First-principles data

## F2 Ni1 S1 Se5 (space group P1)
GW (G₀W₀@r²SCAN) results
remark: doubtful: the step to a band edge, which was taken from another method's bands, may not hold here
computed VBM–CBM gap: 1.68 eV

## tetragonal CaTiO<sub>3</sub> (space group I4/mcm), [100]–[001] shear strain: +2.25%
r²SCAN0 results
computed VBM–CBM gap: 4.87 eV
experiment: unstrained CaTiO3 (Pnma): band gap = 3.4 eV (ceramic, approximate)